* CoSn2TaS8 (Pm), neutral S vacancy, S-rich: r2SCAN+rVV10 defect formation energy 0.9 eV
* RuNiSc (Imma), neutral nickel vacancy (VNi), under nickel-rich conditions: r²SCAN defect formation energy 2.0 eV
* MnNi2KO6 (R-3), neutral oxygen vacancy (VO), under oxygen-rich conditions: r2SCAN+U defect formation energy 2.1 eV
* Sr2CoNbO6 (Fm-3m), neutral O vacancy, O-rich: r²SCAN defect formation energy 4.8 eV